First-principles data

Crystal & Space group & Functional & γ_RPA [J/m²] \\
\hline
La₃Pd₃Ge & Imm2 & RPA on RPBE's orbitals, for r²SCAN's lowest face & 0.92 \\